compound  symmetry  case  theory  remark  result
glassy InGaZnO4  -  In atom (neighbours O at 2.05, 2.08, 2.12, 2.13 and 2.45 Å; nearest metal Ga at 3.03 Å; 4.11 Å from the defect) at an O vacancy (charge +1; the missing O was bonded to 1 In and 3 Zn; nearest metals Zn at 2.0 Å, In at 2.1 Å, Zn at 2.2 Å, Zn at 2.5 Å and Zn at 3.4 Å)  r2SCAN  a learned potential made the glass; it may ionize in a larger cell; this form is never the stable one in HSE06  atomic s spin population ρs in the PAW sphere 0.004 electrons; np↑ − np↓ within the atomic PAW sphere 0.001 electrons; d contribution to the atomic spin moment inside the PAW sphere 0.000 electrons
amorphous In-Zn mixed oxide with a molar In-to-Zn ratio of 1:3  -  O atom (bonded to 2 In and 2 Zn; 3.72 Å from the defect) at interstitial H (charge -1; as a hydroxyl; nearest metals Zn at 2.3 Å, Zn at 2.3 Å, Zn at 2.4 Å, Zn at 2.5 Å and Zn at 2.7 Å)  r2SCAN  such values missed their lab check; a learned potential made the glass; it may ionize in a larger cell; metals trap two of the electrons, and in HSE06 such forms are almost never as stable as charge +1; includes a lasting rearrangement of the glass  ¹⁷O quadrupolar coupling constant C_Q -3.48 MHz; asymmetry ηQ of the quadrupole coupling tensor 0.64
CCCCC(ads) → CCC(ads) + C2(ads) on Ru(0001)  -  -  harmonic transition-state theory on r2SCAN+rVV10//rev-vdW-DF2  the same calculation in rev-vdW-DF2 missed its lab check on barriers; the barrier may be too low, as DFT didn't follow the whole path  log10 of the forward rate coefficient in s⁻¹ at 200 °C 0.2; log10 of the forward rate coefficient in s⁻¹ at 300 °C 2.4; log10 of the forward rate coefficient in s⁻¹ at 400 °C 3.9; common logarithm of the rate constant of the back reaction in s⁻¹ per site, at 300 °C and unit coverages 0.1
orthorhombic intermetallic La11Ni4In9  Cmmm, orthorhombic  structure optimized with r2SCAN, axes chosen so that b > a > c  HSE06  -  average Fermi velocity 3.85 ×10⁵ m/s
bond cleavage in SiH2Cl2* giving SiHCl2* + H* on Si-terminated C54-TiSi2(111) after preadsorption of 10.3 Cl atoms nm⁻²  -  1.36 nm² of surface per periodic cell  rev-vdW-DF2  this method missed its lab check on clean surfaces' barriers; the surface itself rearranges; the layer rearranges into a lower form than its reference; an adsorbed state may be short-lived; the layer has a lower arrangement that the search missed; counts from the reactant's rearranged layer; the top may be too high, as its layer is in a higher form than the reactant's; may include a further rebuilding of the surface  forward barrier Ea,fwd, referenced to the adsorbed reactant 1.51 eV
clean Cu(111) surface  -  reaction HfCp(NMe2)3 → C11H22HfN3* + H* (by C-H scission; HfCp(NMe2)3 = (cyclopentadienyl)tris(dimethylamido)hafnium) at a full inhibitor layer of 1-hexyne (bound by BuCCH → C6H9* + ½ H2; 6.1 per nm²), less one molecule per cell,, at a gas pressure of 10 Pa, in a 1.48 nm² simulation cell  transition-state theory on r2SCAN+rVV10  not checked against measurements; a surface atom is drawn up, over an unknown barrier; from a constrained structure, not a true saddle; the final products' energy is unknown; with estimated vibrations  log10 of the net rate per site in s⁻¹ at 150 °C, ignoring competing reactions -33.9; log10 of the net rate per site in s⁻¹ at 250 °C, ignoring competing reactions -27.9; log10 of the net rate per site in s⁻¹ at 350 °C, ignoring competing reactions -23.8
reaction of Si(OH)3–NHBH2 (model compound for SiBN) with HF and the H3O⁺ ion that cleaves the Si–N linkage in water  -  3 additional explicit water molecules, 1 M preassociated etchant, associative pathway  LC-ωPBE-D3(BJ)/SMD//B3LYP-D4  this method missed its lab check; ωB97M-V's Si-N barriers are far below those from measured etch rates  effective activation Gibbs energy at 25 °C (maximum rise above the lowest preceding minimum, reactants included) 66.5 kJ mol⁻¹; log10(k_Eyring/s⁻¹) per bond at 25 °C with 1 mol/L pre-associated etchant 1.1
a free-standing (0001) film of 7 cation layers cut from α (corundum, R-3c) Al2O3  -  indexed on a 4.8 × 4.8 × 13.0 Å cell, 2×2 cell, bare  one-shot HSE06 on r2SCAN+rVV10 orbitals and geometries  this method missed its lab check; the k-mesh can miss a band edge  mean bulk-based ionization potential (IP) of the top and bottom surfaces 7.58 eV
vacant Ge site near the interface between a pseudomorphic Si0.5Ge0.5 layer and its Si(001) substrate  -  3.5 Å from interface 1 on the Si0.5Ge0.5 side, at a site with 2 Ge and 2 Si nearest neighbours  TASK  one site in one model; shallow levels aren't counted; a nearby site is lower; a lower state of another sort isn't counted  q(EF = E_VBM), Si0.5Ge0.5 0.00 e; favored charge state under n-type-limit conditions, EF = EC of Si0.5Ge0.5 -2 e
wurtzite GaN with 4.17% Mg and 4.17% Zr on the cation sublattice  -  zero stress, single Ga44Mg2Zr2N48 SQS, homogeneous polarization switching via the nonpolar h-BN-like phase  HSE06 on r2SCAN+rVV10 geometries  -  theoretical bandgap energy (at the transition state) 2.68 eV
neutral B atom interacting with a neutral V atom in vacuum  -  lowest-energy spin-unrestricted solution found  scalar-relativistic Hartree-Fock  unlike r2SCAN's  twice the total spin projection (2S_z) at 0.1 Å 0.00; twice the total spin projection (2S_z) at 0.125 Å 2; twice the total spin projection (2S_z) at 0.15 Å 2; twice the total spin projection (2S_z) at 0.2 Å 2; twice the total spin projection (2S_z) at 0.25 Å 2; twice the total spin projection (2S_z) at 0.3 Å 2
Hf-substituted perovskite CaTiO3 (5 Hf on Ti sites per 8 formula units)  -  one SQS supercell relaxed to zero stress, P1 symmetry  r2SCAN+rVV10  not checked against measurements  effective CN of Ti atoms 5.5; Δr_max(Ti) from the ideal site 0.14 Å; average Hf bond length 2.068 Å; shortest nearest-neighbour bond length at Hf sites 2.041 Å; effective CN of Hf atoms 6; Δr_max(Hf) from the ideal site 0.02 Å
one W atom on free-standing monolayer h-BN with a single B vacancy, at 2% biaxial tension  -  -  RPBE on r2SCAN+rVV10 geometries  not checked against measurements; assumes that the spin changes freely; leaving the opening costs more  Eb for penetration through the sheet, from the landing site 1.22 eV
β-Si3N4(0001) slab terminated by 6.0 NH2 and 6.0 NH per square nanometer of surface  -  Br atom (in Br3Hf; bonded to Hf; accepting an H bond from N; one of 3 alike) of the adsorbed product of the step N-H* + HfBr4 → N-HfBr3* + HBr, surface coverage 0.67 nm⁻²  PBEsol ΔSCF on r2SCAN+rVV10 geometries  its lab check passed, but had no case like this; the product may have lower forms  Br 3d5/2 XPS binding energy referred to the vacuum level of the surface before adsorption and calibrated to a single measured peak 72.12 eV
rhombohedrally stacked 3L-InSe in the AbbA BccB CaaC configuration  -  registry given bottom first, anions in caps, symmetric dual-gate FET doping, electronic T = 300 K, frozen ions  rev-vdW-DF2  not checked against measurements; rough if the carriers fill a light pocket  electron chemical potential referenced to the valence band maximum (VBM) at a hole density p2D = 3×10¹³ cm⁻² 14 meV; electron chemical potential referenced to the valence band maximum (VBM) at a hole density p2D = 1×10¹³ cm⁻² 50 meV; electron chemical potential referenced to the valence band maximum (VBM) at a hole density p2D = 0.3×10¹³ cm⁻² 83 meV; Fermi energy minus conduction-band-edge energy for a 2D electron concentration of 0.3×10¹³ cm⁻² 66 meV; Fermi energy minus conduction-band-edge energy for a 2D electron concentration of 1×10¹³ cm⁻² 145 meV; Fermi energy minus conduction-band-edge energy for a 2D electron concentration of 3×10¹³ cm⁻² 406 meV
single Mo adatom on one pseudomorphic layer of Ag grown on W(110)  -  -  transition-state theory on RPBE with r2SCAN+rVV10's prefactor  not checked against measurements; the clean slab's structure differs between functionals; the added element's arrangement is assumed  rate constant k_hop(25 °C) per path, easiest direction 2.2e+09 s⁻¹; rate constant k_hop(100 °C) per path, easiest direction 8.4e+09 s⁻¹; rate constant k_hop(250 °C) per path, easiest direction 3.8e+10 s⁻¹